DFT results

We ran DFT (r2SCAN) on RaMg2OsH8 (space group P4_2/mmc, tetragonal) and found that its distance to the convex hull is 0.0 meV atom⁻¹, its cohesion energy is 3.12 eV per atom, its mass density is 5.69 g/cm³ and its E_form (SOC) is -0.477 eV per atom.